* the reaction HCOOH* + F* → HCOO* + HF* on Mo(110) precovered with 10.7 F per nm², 1.12 nm² cell: rev-vdW-DF2 (remark: this method missed its lab check on clean surfaces' barriers; the layer rearranges into a higher form than its reference, and a lower one may exist; the layer has a lower arrangement that the search missed) activation barrier from the separately adsorbed reactants 0.51 eV